According to a mean-field microkinetic model on r2SCAN+rVV10//rev-vdW-DF2 (worse than guessing on published processes), thermal ALD of Ir on Ir(100) using Ir(CH2CHCH2)(CO)3 and N2H4 (doses: 10 Pa for 2 s then 100 Pa for 10 s, with 5 s purges) (remark: this model missed its lab check; the precursor already loosens a ligand as it lands; the model has no sink for the precursor's carbon, so any that stays limits growth; self-limited growth, with solid C favoured) has a net Ir deposition per ALD cycle at 100 °C of 1.4 atoms/nm² and a net Ir deposition per ALD cycle at 200 °C of 0.28 atoms/nm².